First-principles data

The reaction O-H* + AlBr3 → O-AlBr2* + HBr (first ligand exchange) on hydroxylated α-Al2O3(0001) surface (15.3 bridging OH nm⁻²) (1.37 nm² surface cell) was studied in rev-vdW-DF2//r2SCAN+rVV10 (remark: not checked against measurements), where its adsorption energy before reaction (negative if bound) equals -2.69 eV, its reaction energy (from the separated reactants to the separated products) equals -1.44 eV, its reaction energy (from the separated reactants to the separated products, at the best site found) equals -1.50 eV, its reaction energy (from the separated reactants to the adsorbed products, before desorption) equals -1.99 eV and its desorption energy of the gaseous product equals 0.56 eV. Within HSE06-D3(BJ)//r2SCAN+rVV10, the etch step (*Ge)3GeCl + Cl(g) → (*Ge)2GeCl2 + *Ge• (Cl• breaking the Ge-Ge back bond) on Ge(111), with one Cl on each top Ge atom (1.25 nm² cell) (remark: not checked against measurements; without the halogen atom's spin-orbit coupling) is found to have an adsorption energy before reaction (negative if bound) of -0.21 eV. Within ωB97M-V//r2SCAN+rVV10, the etch step (*O)2Si(OH)2 + HF(g) → (*O)SiF(OH)2 + *OH (HF breaking the Si-O back bond, with a neighbouring group of the surface as the proton's relay) on OH-covered SiO2 (0001) surface (α-quartz model) with 9.7 silanediol-type hydroxyls per nm², counted as OH (1.44 nm² surface cell) (remark: not checked against measurements) is found to have an adsorption energy before reaction (negative if bound) of -0.46 eV, a reaction energy (from the separated reactants to the product) of 0.51 eV and a reaction energy (from the separated reactants to the product, at the best site found) of -0.21 eV. Within HSE06-D3(BJ)//r2SCAN+rVV10, the ligand transfer F* + SiCl4 → Cl* + SiFCl3, which hands Cl to a top Zn atom (originally bonded to 4 F and 1 O) on fluorinated w-ZnO(10-10) (11.9 F/nm²) (1.34 nm² surface cell) (remark: not checked against measurements; the surface is metastable, as it has a lower form) is found to have an adsorption energy before reaction (negative if bound) of -0.56 eV, a reaction energy (from the separated reactants to the separated products) of -1.08 eV, a reaction energy (from the separated reactants to the adsorbed products, before desorption) of -1.55 eV and a desorption energy of the gaseous product of 0.47 eV. The ligand transfer F* + SiCl4 → Cl* + SiFCl3, which hands Cl to a top In atom (originally bonded to 3 O and 3 F) on In2O3(111) (bixbyite, Ia-3, fluorinated surface, 3.4 F/nm²) (1.78 nm² surface cell) was studied in rev-vdW-DF2//r2SCAN+rVV10 (remark: not checked against measurements), where its adsorption energy before reaction (negative if bound) equals -0.36 eV, its reaction energy (from the separated reactants to the separated products) equals -0.84 eV, its reaction energy (from the separated reactants to the adsorbed products, before desorption) equals -1.23 eV and its desorption energy of the gaseous product equals 0.39 eV. Within RPBE//r2SCAN+rVV10, the etch step CH3Cl(g) → CH3 (on 1 N) + Cl (on 1 Si), with the surface's N-Si parted (CH3Cl breaking its C-Cl bond) on β-Si3N4(10-10) surface without terminating groups (1.32 nm² surface cell) (remark: not checked against measurements) is found to have an adsorption energy before reaction (negative if bound) of -0.55 eV and a reaction energy (from the separated reactants to the product) of -3.34 eV. The etch step *Zr + *OH + HF(g) → *Zr-F + H2O(g) (HF turning OH into H2O; once the site has reacted with 1 HF) on unmodified (001) face of monoclinic-phase ZrO2 (1.07 nm² surface cell) was studied in ωB97M-V//r2SCAN+rVV10 (remark: not checked against measurements; the surface is metastable, as it has a lower form), where its adsorption energy before reaction (negative if bound) equals -0.84 eV, its reaction energy (from the separated reactants to the separated products) equals 0.79 eV, its reaction energy (from the separated reactants to the separated products, at the best site found) equals -0.14 eV and its reaction energy (from the separated reactants to the adsorbed products, before desorption) equals -1.02 eV. The reaction SiH3(g) + H* → SiH4(g) (abstraction by a radical) at a surface Si atom on Si(111) with hydrogen termination (1.15 nm² supercell) was studied in HSE06-D3(BJ)//r2SCAN+rVV10 with a ωB97M-V cluster correction (remark: not checked against measurements), where its adsorption energy before reaction (negative if bound) equals -0.18 eV, its reaction energy (from the separated reactants to the separated products) equals -0.58 eV, its reaction energy (from the separated reactants to the adsorbed products, before desorption) equals -0.77 eV and its desorption energy of the gaseous product equals 0.19 eV. Within HSE06-D3(BJ)//r2SCAN+rVV10, the reaction Hf(NMe2)4 → Hf(NMe2)3* + NMe2* (dissociative adsorption) on uncovered InP(110) surface (1.47 nm² surface cell) (remark: not checked against measurements) is found to have an adsorption energy before reaction (negative if bound) of -2.29 eV, a reaction energy (from the separated reactants to the product) of -1.38 eV and a reaction energy (from the separated reactants to the product, at the best site found) of -1.80 eV. Within RPBE//r2SCAN+rVV10, the etch step CF3I(g) → CF3 (on 1 Hf and 1 O) + I (on 2 Hf) (CF3I breaking its C-I bond) on unmodified (-111) face of monoclinic-phase HfO2 (1.31 nm² surface cell) (remark: not checked against measurements) is found to have an adsorption energy before reaction (negative if bound) of 0.32 eV and a reaction energy (from the separated reactants to the product) of -1.29 eV. The etch step CH3F(g) → CH3 (on 1 O) + F (on 1 Ti) (CH3F breaking its C-F bond) on unmodified anatase TiO2(001) (1.28 nm² surface cell) was studied in RPBE//r2SCAN+rVV10 (remark: not checked against measurements), where its adsorption energy before reaction (negative if bound) equals -0.21 eV and its reaction energy (from the separated reactants to the product) equals -1.95 eV. Within rev-vdW-DF2//r2SCAN+rVV10, the reaction SiH3(NiPr2) → SiH3* + NiPr2* (dissociative adsorption) on Mo(110) clean surface (1.12 nm² surface cell) (remark: not checked against measurements) is found to have an adsorption energy before reaction (negative if bound) of -2.79 eV, a reaction energy (from the separated reactants to the product) of -2.90 eV and a reaction energy (from the separated reactants to the product, at the best site found) of -3.33 eV. The reaction NH3(g) + H* → NH2* + H2(g) (exchange with a surface group; the molecule's H atom bonds to the surface group's H atom, and the rest of the molecule stays on the surface) at a surface Al atom on otherwise bare AlN(10-10) (1.23 nm² surface cell) was studied in RPBE//r2SCAN+rVV10 (remark: not checked against measurements), where its adsorption energy before reaction (negative if bound) equals -1.49 eV, its reaction energy (from the separated reactants to the separated products) equals -0.53 eV, its reaction energy (from the separated reactants to the adsorbed products, before desorption) equals -0.57 eV and its desorption energy of the gaseous product equals 0.04 eV. Within RPBE//r2SCAN+rVV10, the reaction GeCl4(g) → GeCl3* + Cl* (dissociative adsorption; GeCl3 goes to the Si atom and Cl to the Ge atom) at neighbouring atoms of two dimers in one row (bare Si and bare Ge) on otherwise hydrogen-terminated Si(001) 2x1 surface (2.36 nm² surface cell) (remark: not checked against measurements) is found to have an adsorption energy before reaction (negative if bound) of 0.22 eV, a reaction energy (from the separated reactants to the product) of -1.87 eV and a reaction energy (from the separated reactants to the product, at the best site found) of -2.20 eV. The reaction SiH3CH3(g) → SiH2CH3* + H* (dissociative adsorption) at two neighbouring top atoms (bare C and bare C) on 4H-polytype SiC(000-1) otherwise covered by H (0.98 nm² surface cell) was studied in HSE06-D3(BJ)//r2SCAN+rVV10 (remark: not checked against measurements), where its adsorption energy before reaction (negative if bound) equals -0.46 eV and its reaction energy (from the separated reactants to the product) equals -4.69 eV. The etch step NF3(g) → F (on 1 Ti) + NF2 (on 1 Ti), where the NF2 is held only through its F, with no bond from its N to the surface (NF3 breaking its N-F bond) on (001)-oriented tetragonal SrTiO3 with a clean TiO2-terminated surface (1.21 nm² surface cell) was studied in rev-vdW-DF2//r2SCAN+rVV10 (remark: not checked against measurements), where its adsorption energy before reaction (negative if bound) equals -0.34 eV. Within RPBE//r2SCAN+rVV10, the reaction Zn(CH3)2(g) → ZnCH3* + CH3* (dissociative adsorption) at the two atoms of one dimer (bare As and bare As) on clean GaAs(001)-β2(2×4) (the dimer is a top one, 2.55 nm² cell) (remark: not checked against measurements) is found to have an adsorption energy before reaction (negative if bound) of 0.31 eV and a reaction energy (from the separated reactants to the product) of 0.26 eV. Within HSE06-D3(BJ)//r2SCAN+rVV10, the reaction NH3(g) + H* → NH2* + H2(g) (exchange with a surface group; the molecule's H atom bonds to the surface group's H atom, and the rest of the molecule stays on the surface) at a surface Ga atom on H-covered GaN(0001) surface (0.75 ML H coverage, 1.05 nm² surface cell) (remark: not checked against measurements) is found to have an adsorption energy before reaction (negative if bound) of -2.00 eV, a reaction energy (from the separated reactants to the separated products) of -0.39 eV, a reaction energy (from the separated reactants to the adsorbed products, before desorption) of -0.62 eV and a desorption energy of the gaseous product of 0.24 eV. Within r2SCAN+rVV10, the ligand transfer F* + AlCl(CH3)2 → Cl* + AlF(CH3)2, which hands Cl to a top Ca atom (originally bonded to 7 F) on CaF2(111) (1.52 nm² surface cell) (remark: not checked against measurements) is found to have an adsorption energy before reaction (negative if bound) of -1.84 eV, a reaction energy (from the separated reactants to the separated products) of -0.41 eV, a reaction energy (from the separated reactants to the adsorbed products, before desorption) of -2.30 eV and a desorption energy of the gaseous product of 1.90 eV. Within ωB97M-V//r2SCAN+rVV10, the reaction OH* + EtSH → SEt* + H2O (surface group's replacement) on hydroxylated MgO(111), with 13.1 bridging OH per nm² (0.91 nm² cell) (remark: not checked against measurements) is found to have an adsorption energy before reaction (negative if bound) of -0.42 eV.